{"compound": "SrZrAsPO₈", "space_group": "Cm", "method": "optB88-vdW", "remark": "doubtful: it includes the strain energy of another functional's geometry", "ΔE_mix vs. C2/m SrZrP₂O₈ and C2/m SrZrAs₂O₈ [meV/atom]": 4.421}